{"formula": "c-In2O3", "case": "point defect V_O, charge +1, spin 1/2, about C1 symmetry, nucleus: In with 6 O at 2.13 to 2.22 Å, 6.74 Å from the atom with the most spin", "xc": "PBEsol on HSE06 geometries", "remark": "probably depends on the cell's size; the isotropic part lacks core polarization", "isotropic ¹¹⁵In hyperfine coupling a [MHz]": 181, "axial ¹¹⁵In hyperfine coupling b (A∥ = a + 2b) [MHz]": 1.06}
{"formula": "ZnGaInO4", "sg": "P2/m", "case": "V_Zn–H_i pair, Ga and Zn ordered in rows, charge 0, spin 1/2, about C1 symmetry, nucleus: In with 6 O at 2.14 to 2.24 Å, 3.08 Å from the atom with the most spin", "xc": "HSE", "remark": "this charge is never the stable one; the isotropic part lacks core polarization", "isotropic ¹¹⁵In hyperfine coupling a [MHz]": -19.9, "axial ¹¹⁵In hyperfine coupling b (A∥ = a + 2b) [MHz]": -0.69}